DFT results

BaO24Pb8V6 (P-3m1, no. 164)
functional: r2SCAN meta-GGA
net magnetization: 0.0 μ_B/atom

In2Pt3 (Pmma, no. 51)
functional: r2SCAN meta-GGA
net magnetization: 0.0 μ_B/atom